Simulation summary

[LAK on r2SCAN geometries] am-InGaZnO4, O atom (bonded to 2 In and 1 Ga; to 2 In and 1 Zn without the defect; 2.69 Å from the defect) at interstitial H (charge -1; as a hydroxyl; nearest metals Ga at 2.3 Å, In at 2.4 Å, Ga at 2.4 Å, Ga at 2.6 Å and In at 3.0 Å) (remark: such values missed their lab check; a learned potential made the glass; metals trap two of the electrons, and in HSE06 such forms are almost never as stable as charge +1; includes a lasting rearrangement of the glass): NQCC C_Q for ¹⁷O = 2.93 MHz